Calculated properties

Formula & Space group & Case & Theory & Remark & Result \\
\hline
bare InAs (110) substrate & - & surface As atom (bonded to 3 In, and to Hf of the adsorbate; 0.2 Å below the adsorbate-free surface's top heavy atom) beside the adsorbed product of the step Hf(NMe2)4 → Hf(NMe2)3* + NMe2*, coverage 0.64 per nm² & r2SCAN ΔSCF on r2SCAN+rVV10 geometries & its lab check passed, but had no case like this; the product may have lower forms & EB(As 3d5/2) − EB(substrate As 3d5/2) -0.04 eV; As 3d5/2 initial-state shift vs. the substrate line -0.22 eV; final-state contribution to the As 3d5/2 core-level shift relative to the substrate peak 0.18 eV \\
SiO2(101) surface (α-cristobalite) bearing 4.9 OH/nm² as single silanols & - & reaction O-Mn(iPr-amd)* + H2S → O-Mn(SH)* + HiPr-amd (co-reactant's ligand exchange; following O-H* + Mn(iPr-amd)2 → O-Mn(iPr-amd)* + HiPr-amd; the grafted Mn is bonded to one O and one OH of the surface; iPr-amd = N,N'-diisopropylacetamidinato), 1.63 nm² cell & r2SCAN+rVV10 & not checked against measurements & adsorption energy prior to reaction, negative for binding -0.46 eV; reaction energy from separated reactants to separated products 0.39 eV; best-site reaction energy including product desorption, from separated reactants to separated products (best of the sites found) 0.20 eV; energy of reaction from isolated reactants to adsorbed products, before any product desorbs -1.49 eV; energy of desorption of the gaseous product 1.89 eV \\
beta-Ga2O3 & C2/m, No. 12 & pair made of magnesium replacing gallium and sulfur replacing oxygen, in its lowest form at each charge & DD-r2SCAN & the pair may not be bound; not checked against measurements & relaxation volume at charge -1, Fermi level at the top of the valence band 13.7 Å^3; relaxation volume ΔV_rel of the -1 charge state, Fermi energy at the conduction band edge 6.5 Å^3; strain derivative of the defect formation energy, dE_f/dε, for biaxial tension in the (001) plane, q = -1, EF at the VBM -163 meV/%; ∂E_form/∂ε for [100] uniaxial loading with free lateral relaxation, tensile strain positive, charge -1, Fermi energy at the VBM -12 meV/% \\
reaction Ru(dmbd)(CO)3* → Ru(CH3C(CH)C(CH2)CH3)(CO)3* + H* on Ru(10-15) precovered with 11.8 H per nm² & - & 1.69 nm² cell, dmbd: 2,3-dimethylbutadiene & harmonic transition-state theory on rev-vdW-DF2 & this method missed its lab check on clean surfaces' barriers; may be too fast, as any rise to the separated fragments isn't counted & decadic logarithm of the reactive sticking coefficient at 300 °C in the absence of blocking by the layer 0.0 \\
monolayer WS2 & - & one impact of a neutral 25 eV Ar atom, incident along the normal, on a line that passes 1.08 Å from S at the top and 1.12 Å from W 1.6 Å below the top, slab at 0 K, depths below the host's highest atom, negative above it & r2SCAN molecular dynamics & one trajectory, not a mean & slab KE at t = 67.4 fs 8.67 eV; slab KE at t = 85.5 fs 4.63 eV; slab KE at t = 100.3 fs 3.54 eV; slab KE at t = 127 fs 2.90 eV; slab KE at t = 140 fs 3.27 eV; slab KE at t = 180.6 fs 11.85 eV \\
gaseous CF3C≡CF & - & name: tetrafluoropropyne & binary-encounter-Bethe (BEB) theory on G0W0 levels//ωB97X-D3(BJ) & this method missed its lab check & maximum total EI cross section 9.27 Å² \\
2H-WS2 (P63/mmc) with Cl on 2.08% of the S sites (7.7×10²⁰ cm⁻³) & - & bulk layered crystal, periodic array of neutral dopants, at the undoped r2SCAN+rVV10 lattice, site symmetry 3m, no spin-orbit coupling & TASK on r2SCAN+rVV10 geometries & not checked against measurements; another form is close in energy, and other methods may prefer it; its carriers are neither clearly free nor bound; the conduction band edge is ill-defined & change in energy on doping of the lowest component of the split majority-spin conduction band edge -0.299 eV; spectral weight of the lowest sublevel of the split conduction band edge (majority spin) 18 %; doping-induced shift of the second-lowest sublevel of the split conduction band edge (majority spin) -0.096 eV; spectral weight of the second-lowest level into which the conduction band edge splits, majority spin 18 %; majority-spin doping-induced shift of the third-lowest split conduction band edge level -0.055 eV; third-lowest split CB-edge level spectral weight, majority spin 23 % \\
ordered Hf0.5Zr0.5O2 & Pc, No. 7 & pair made of tungsten replacing hafnium and a missing hafnium atom, polar orthorhombic phase, Hf and Zr in alternate (001) planes, charge -1, spin 1/2, about C1 symmetry, nucleus: Hf with 7 O at 2.02 to 2.26 Å, 2.12 Å from the atom with the most spin & r2SCAN on HSE06 geometries & this charge is never the stable one; the isotropic part lacks core polarization & Hf-177 isotropic HFCC -21.0 MHz; axial part (A∥ − A_iso)/2 of the ¹⁷⁷Hf hyperfine tensor 0.82 MHz \\
C & Fd-3m, No. 227 & nickel at an interstitial site, charge +1, 1 unpaired electron, no free-carrier scattering, 1e20 defects/cm³ & r2SCAN + T-matrix and Boltzmann transport & this method missed its lab check on dopants that give free carriers; leaves out scattering by the defect's spin or reorientation; rough, as its electronic state depends on the k-points; rough, as an atom is too loosely held to be harmonic & mode-averaged phonon-defect scattering rate at 4 THz with only the interatomic force constants (IFCs) perturbed 41 ns⁻¹; mode-averaged phonon-defect scattering rate at 6 THz with only the interatomic force constants (IFCs) perturbed 330 ns⁻¹; mode-averaged phonon-defect scattering rate at 8 THz with only the interatomic force constants (IFCs) perturbed 280 ns⁻¹; mode-averaged phonon-defect scattering rate at 12 THz with only the interatomic force constants (IFCs) perturbed 250 ns⁻¹; mode-averaged phonon-defect scattering rate at 16 THz with only the interatomic force constants (IFCs) perturbed 200 ns⁻¹; mode-averaged phonon-defect scattering rate at 24 THz with only the interatomic force constants (IFCs) perturbed 200 ns⁻¹ \\
low-density a-InGaZnO4 (ρ = 5.53 g/cm³) & - & Zn atom (bonded to 4 O; to 5 O without the defect; 3.27 Å from the defect) at an O vacancy with one H 2.6 Å away (charge -1; as H on metal; the missing O was bonded to 2 In and 1 Zn; the metals nearest to the vacant site are In at 1.5 Å, In at 1.9 Å, Zn at 3.3 Å, Zn at 3.4 Å and Zn at 3.5 Å) & HSE06 on r2SCAN geometries & such values missed their lab check; a learned potential made the glass; the structure isn't a minimum in HSE06; metals trap two of the electrons, and in HSE06 such forms are almost never as stable as charge +1; the sign means little, as η is near 1 & C_Q(⁶⁷Zn) -31.3 MHz \\
amorphous In-Zn-O with In:Zn = 2:1 & - & In atom (bonded to 5 O; 2.00 Å from the defect) at an O vacancy (charge +2; the missing O was bonded to 3 In; nearest metals In at 2.0 Å, In at 2.0 Å, In at 2.2 Å, In at 3.4 Å and In at 3.4 Å) & LAK on r2SCAN geometries & such values missed their lab check, which had only other elements; a learned potential made the glass & C_Q (e²qQ/h) of ¹¹⁵In -184 MHz \\
bare CoSi2(111), ending in a Si-Co-Si trilayer & - & Ti atom (bonded to 4 I, and to Co and 3 Si of the surface) of intact adsorbed TiI4, coverage 0.91 per nm² & PBEsol ΔSCF on r2SCAN+rVV10 geometries & not checked against measurements; partly dissociated, with a bond stretched by over 18%; at best metastable, as a reacted form is lower; less sure for a transition metal in a compound & core-level Ti 2p3/2 binding-energy shift (relative to Ti bonded to 4 I in gaseous titanium tetraiodide, after adding the adsorbate-free surface's work function) -2.85 eV \\